DFT results

Calculations on the orthorhombic ZnZrN2 (100) surface in Pna21, No. 33 with DFT-r2SCAN yield an ionization energy of 3.8 eV. With DFT-r2SCAN, we obtain for the triclinic Rb2B4O7 (100) surface in P-1, No. 2 an ionization energy of 4.4 eV. Calculations on the monoclinic BiNi2MoO4NF2 (010) surface in Cm, No. 8 with r2SCAN+rVV10 yield an ionization energy of 6.9 eV. Calculations on the monoclinic MnO (20-1) surface in C2/c, No. 15 with DFT-r2SCAN yield an ionization energy of 3.6 eV. Calculations on the orthorhombic LaFeO3 (310) surface in Cmcm, No. 63 with DFT-r2SCAN yield an ionization energy of 4.5 eV. With DFT-r2SCAN, we obtain for the orthorhombic K2Ba3Nb2Re2O13 (010) surface in Cmcm, No. 63 an ionization energy of 1.0 eV. With DFT-r2SCAN, we obtain for the orthorhombic ordered Cs0.75Na0.25Ge0.5Si0.5 (001) surface in Pnma, No. 62 an ionization energy of 2.2 eV. Calculations on the rutile FeO2 (110) surface with DFT-r2SCAN yield an ionization energy of 7.6 eV. With DFT-r2SCAN, we obtain for the trigonal Li3LaAs2 (0001) surface in P-3m1, No. 164 an ionization energy of 3.3 eV. With DFT-r2SCAN, we obtain for the (301) surface of Ge3N4 in Pnma an ionization energy of 6.1 eV. With DFT-r2SCAN, we obtain for the (010) surface of V(AsO3)(O2) in Cc an ionization energy of 7.0 eV. Calculations on the trigonal Y2SiI2 (0001) surface in P-3m1, No. 164 with DFT-r2SCAN yield an ionization energy of 4.8 eV. Calculations on the tetragonal Cu2ZnCr8TiS16 (110) surface in P-4m2, No. 115 with DFT-r2SCAN yield an ionization energy of 5.5 eV. With DFT-r2SCAN, we obtain for the tetragonal MgSiSb2 (110) surface in I-42d, No. 122 an ionization energy of 5.1 eV. Calculations on the cubic Cs3BiTe3 (100) surface in P213, No. 198 with r2SCAN+rVV10 yield an ionization energy of 4.0 eV. Calculations on the (100) surface of K8Ag2MoS8 in P2/c with DFT-r2SCAN yield an ionization energy of 3.6 eV. With r2SCAN+rVV10, we obtain for the orthorhombic SbC2N2F5 (111) surface in Cmcm, No. 63 an ionization energy of 10.1 eV. With r2SCAN+rVV10, we obtain for the tetragonal Y2HgS4 (114) surface in I-4m2, No. 119 an ionization energy of 5.2 eV. With r2SCAN+rVV10, we obtain for a (001) slab of αII-VO(PO4) an ionization energy of 8.0 eV. Calculations on the hexagonal Li5SbSe (10-10) surface in P63/mmc, No. 194 with DFT-r2SCAN yield an ionization energy of 3.2 eV. Calculations on the (010) surface of Cs3Cd2VS6 in C2/c with r2SCAN+rVV10 yield an ionization energy of 4.6 eV. With r2SCAN+rVV10, we obtain for the rhombohedral Rb3SbTe3Se (11-20) surface in R3m, No. 160 an ionization energy of 3.8 eV. With DFT-r2SCAN, we obtain for the (0001) surface of CoTcO3 in R-3 an ionization energy of 4.6 eV. With DFT-r2SCAN, we obtain for the tetragonal Sr2ReO4 (001) surface in I4/mmm, No. 139 an ionization energy of 1.7 eV. Calculations on the (001) surface of MgTe in P4/nmm with r2SCAN+rVV10 yield an ionization energy of 6.1 eV. With r2SCAN+rVV10, we obtain for the (101) surface of Cu2GeSb2S6 in P-42c an ionization energy of 5.2 eV. Calculations on the rhombohedral PbSnSe2 (10-14) surface in R-3m, No. 166 with r2SCAN+rVV10 yield an ionization energy of 4.2 eV. With r2SCAN+U, we obtain for the monoclinic La2Cu2Tc3O10 (100) surface in P21/c, No. 14 an ionization energy of 5.5 eV. Calculations on the orthorhombic Cd2MnO4 (111) surface in Pbam, No. 55 with r2SCAN+U yield an ionization energy of 5.4 eV. With DFT-r2SCAN, we obtain for the orthorhombic ordered Mg0.5Zn0.5Se (110) surface in Pna21, No. 33 an ionization energy of 6.4 eV. Calculations on the (10-1) surface of Be4Ga2Ge3SiN10 in C2 with DFT-r2SCAN yield an ionization energy of 6.0 eV. Calculations on the monoclinic Mo2B2O9 (001) surface in C2, No. 5 with DFT-r2SCAN yield an ionization energy of 8.5 eV.